Simulation summary

Task: estimate the DFT (r2SCAN) result for NiAl (space group Pm-3m) ([001] shear on (110) at fixed hydrostatic p = 4 GPa, other σij relaxed, σ and ε taken with respect to the unsheared state at p).
Answer: Ni-Al bond length (most elongated bond of this type) under a shear strain of 17.5% 2.722 Å